[DFT (r2SCAN)] TiBaO3 in P21/m: mean onsite force constant of the barium atoms = 99 N/m, mean onsite force constant of the titanium atoms = 507 N/m, mean onsite force constant of the oxygen atoms = 198 N/m
[DFT (r2SCAN)] BiTeO4 in C2: mean onsite force constant of the bismuth atoms = 178 N/m, mean onsite force constant of the tellurium atoms = 511 N/m, mean onsite force constant of the oxygen atoms = 190 N/m
[DFT (r2SCAN)] KErS2O8 in P21/c: mean onsite force constant of the potassium atoms = 37 N/m, mean onsite force constant of the erbium atoms = 227 N/m, mean onsite force constant of the sulfur atoms = 1260 N/m, mean onsite force constant of the oxygen atoms = 372 N/m
[DFT (r2SCAN)] Hg3AsS4Br in P63mc: mean onsite force constant of the mercury atoms = 74 N/m, mean onsite force constant of the arsenic atoms = 181 N/m, mean onsite force constant of the sulfur atoms = 124 N/m, mean onsite force constant of the bromine atoms = 31 N/m
[r2SCAN+U] CoP2O6 in C2/c: mean onsite force constant of the cobalt atoms = 174 N/m, mean onsite force constant of the phosphorus atoms = 1032 N/m, mean onsite force constant of the oxygen atoms = 395 N/m
[DFT (r2SCAN)] Zn4CsAs3 in P4/mmm: mean onsite force constant of the cesium atoms = 25 N/m, mean onsite force constant of the zinc atoms = 69 N/m, mean onsite force constant of the arsenic atoms = 106 N/m
[r2SCAN+rVV10] olivine-type SnCa2S4: mean onsite force constant of the calcium atoms = 85 N/m, mean onsite force constant of the tin atoms = 249 N/m, mean onsite force constant of the sulfur atoms = 115 N/m
[r2SCAN+rVV10] CdTe in P6422: mean onsite force constant of the cadmium atoms = 68 N/m, mean onsite force constant of the tellurium atoms = 97 N/m
[r2SCAN+rVV10] K4Y3SbSe8 in R-3m: mean onsite force constant of the potassium atoms = 37 N/m, mean onsite force constant of the yttrium atoms = 116 N/m, mean onsite force constant of the antimony atoms = 86 N/m, mean onsite force constant of the selenium atoms = 84 N/m
[DFT (r2SCAN)] VGaCa2O6 in P21/c: mean onsite force constant of the calcium atoms = 122 N/m, mean onsite force constant of the gallium atoms = 255 N/m, mean onsite force constant of the vanadium atoms = 368 N/m, mean onsite force constant of the oxygen atoms = 194 N/m
[DFT (r2SCAN)] ZnSnF4 in P-1: mean onsite force constant of the zinc atoms = 165 N/m, mean onsite force constant of the tin atoms = 132 N/m, mean onsite force constant of the fluorine atoms = 88 N/m
[r2SCAN+U+rVV10] VK3Br6 in R-3c: mean onsite force constant of the potassium atoms = 29 N/m, mean onsite force constant of the vanadium atoms = 151 N/m, mean onsite force constant of the bromine atoms = 55 N/m
[DFT (r2SCAN)] ZnAlPSe in R3m: mean onsite force constant of the zinc atoms = 107 N/m, mean onsite force constant of the aluminum atoms = 171 N/m, mean onsite force constant of the phosphorus atoms = 192 N/m, mean onsite force constant of the selenium atoms = 147 N/m
[DFT (r2SCAN)] Cd3PrP3 in P63/mmc: mean onsite force constant of the praseodymium atoms = 92 N/m, mean onsite force constant of the cadmium atoms = 79 N/m, mean onsite force constant of the phosphorus atoms = 124 N/m
[r2SCAN+U] PtCoLa2O6 in P21/c: mean onsite force constant of the lanthanum atoms = 175 N/m, mean onsite force constant of the cobalt atoms = 176 N/m, mean onsite force constant of the platinum atoms = 630 N/m, mean onsite force constant of the oxygen atoms = 170 N/m
[DFT (r2SCAN)] CoNb4P in P4/mcc: mean onsite force constant of the niobium atoms = 168 N/m, mean onsite force constant of the cobalt atoms = 179 N/m, mean onsite force constant of the phosphorus atoms = 173 N/m